DFT results

formula & symmetry & lab value & method & remark & result \\
\hline
Ti2Nb2Ga & I4/mmm & - & r2SCAN & - & atomic volume 16.9 Å^3/atom \\
tetragonal ScUO4 & P4/mmm, no. 123 & - & r2SCAN & the magnetic order is undecided & magnetic moment per atom 0.17 Bohr magnetons per atom \\
monoclinic LiYTe2 & C2/m, no. 12 & - & HSE06 & - & magnetic moment per atom 0.00 Bohr magnetons per atom \\
tetragonal K2Ga3 & I4/mmm, no. 139 & - & r2SCAN & - & density 3.50 g/cm3; formation energy with respect to competing phases -22 meV per atom; atomisation energy per atom 2.27 eV atom⁻¹ \\
cubic Ac2MnTcO6 & Fm-3m, no. 225 & - & r2SCAN+U & - & atomic volume 13.4 Å^3/atom \\
chalcopyrite magnesium silicon arsenide & - & - & HSEsol & - & magnetic moment per atom 0.00 Bohr magnetons per atom \\
RaBa2Lu2UO9 & P-3m1 & - & r2SCAN & - & magnetic moment per atom 0.00 Bohr magnetons per atom \\
A-site-ordered perovskite LaMn3Cr4O12 & - & - & r2SCAN & - & theoretical Eg^dir 1.71 eV \\
orthorhombic ferrous titanate & Pna21, no. 33 & FeTiO3 (R-3): ordered moment 4 μB (for Fe, approximate, neutron diffraction) & r2SCAN+U & - & maximum local magnetic moment 3.40 Bohr magnetons; magnetisation μ0M 0.00 T; energy change from FM to the most stable non-FM ordering -18.8 meV per magnetic atom \\
cubic GdPtCu4 & F-43m, no. 216 & - & r2SCAN+rVV10 & - & density 11.79 g/cm3; formation energy with respect to competing phases 34 meV per atom; atomisation energy per atom 4.88 eV atom⁻¹; density of states at the Fermi level 0.47 per eV per atom \\
PtBi2 & I4/mmm & - & PBE & - & magnetic moment per atom 0.00 Bohr magnetons per atom \\
monoclinic Y2Ru2BeB3 & P21, no. 4 & - & r2SCAN & - & atomic volume 12.9 Å^3/atom \\